Within mBJ, ordered ScGa0.5Al0.5O3 (space group Cm) (remark: doubtful) is found to have a harmonic average of the effective mass of holes over crystal directions of 2.304 m_0. When unstrained MgO (periclase, Fm-3m) is measured, a = 4.211 Å (powder, from nitrate calcined at 700 C, 90 nm crystallites) and the density is 3583 kg/m³. Within DFT (PBE), MgO (ε_[111] = -1.5%, uniaxial) is found to have an a-axis length of 4.239 Å, a crystal density of 3.515 g/cm3, a mean nearest-neighbour (NN) spacing of 2.119 Å, a shortest center-to-vertex distance in the Mg coordination polyhedron of 2.119 Å, a largest Mg–ligand distance in the first coordination shell of 2.119 Å and an average lateral strain of 0.232 %. Within MACE-MPA-0 (machine-learned potential), HgMg2SeTe2 (space group I-4m2) is found to have a bulk modulus B0 of 36 GPa. Hf3O8Si (space group Immm) ((100)-plane biaxial strain: -2.25%) was studied in r2SCAN meta-GGA, where its a-axis length equals 6.263 Å, its lattice parameter b equals 6.416 Å, its c-axis length equals 6.478 Å, its crystal density equals 8.824 g/cm3, its mean nearest-neighbour (NN) spacing equals 1.887 Å and its shortest center-to-vertex distance in the Si coordination polyhedron equals 1.798 Å. Within RPBE, BaSnHf2O6 (space group Pmm2) (remark: doubtful) is found to have a harmonic average of the effective mass of holes over crystal directions of 2.346 m_0. As2Mg4S (space group P-6m2) (P-6m2 ordered phase, 50% dissimilar pairs) was studied in DFT (PBEsol), where its E_form equals -0.53 eV atom⁻¹. O6PbSr2Zr (space group P4/mmm) was studied in PET-OMat-S (machine-learned potential) (remark: without LO-TO splitting), where its ω_max(Γ) equals 742 1/cm. Within PET-OMat-S (machine-learned potential), C14 Ru2Sc ((10-10)-plane biaxial strain: +1.5%) is found to have a strain energy of 4.730 meV per atom and a mean in-plane stress σ∥ (positive = tensile) of 2.997 GPa. A sheet of VSnSe4 (-1.6% biaxial strain in its plane) was studied in DFT (PBEsol), where its mean nearest-neighbour (NN) spacing equals 2.507 Å, its vertical distance between the top and bottom atoms equals 3.176 Å, its shortest center-to-vertex distance in the Se coordination polyhedron equals 2.453 Å and its largest Se–ligand distance in the first coordination shell equals 2.705 Å. AgAs4LuO12 (space group P-1) was studied in vdW-DF-C09, where its theoretical minimum vertical band gap equals 0.755 eV. L10 PdPt was studied in rSCAN, where its theoretical band gap Eg equals 0.00 eV. O6Si2Sn (space group C2) (+3.6% shear, axes [001] and [010]) was studied in PBE0@PBE, where its theoretical band gap Eg equals 5.98 eV.